{"formula": "hydroxylated (101) surface of α-cristobalite SiO2, 4.9 OH nm⁻², all single silanols", "case": "reaction O-AlMe(OiPr)* + H2O → O-Al(OH)(OiPr)* + CH4 (co-reactant's ligand exchange; following O-H* + AlMe2(OiPr) → O-AlMe(OiPr)* + CH4; the grafted Al is bonded to one O and one OH of the surface), lateral cell area of 1.63 nm²", "xc": "ωB97M-V//r2SCAN+rVV10 with a CCSD(T) cluster correction", "remark": "r2SCAN+rVV10 missed its lab check on barriers; a lower path may exist", "forward reaction barrier from the adsorbed state [eV]": 1.35, "transition-state energy relative to the separated reactants [eV]": 0.55, "Ea,rev (from adsorbed products) [eV]": 2.18}
{"formula": "otherwise H-covered Si (001)-2×1 surface with +1.5% in-plane lattice strain", "case": "reaction Cl* + H* → HCl(g) (recombinative desorption) with one atom from each of two neighbouring top atoms that aren't dimerised (SiH-Cl and SiH-H), lateral cell area of 2.44 nm²", "xc": "ωB97M-V//r2SCAN+rVV10", "remark": "r2SCAN+rVV10 missed its lab check on barriers; a lower path may exist", "energy barrier [eV]": 2.41, "Ea,rev (from adsorbed products) [eV]": 1.50}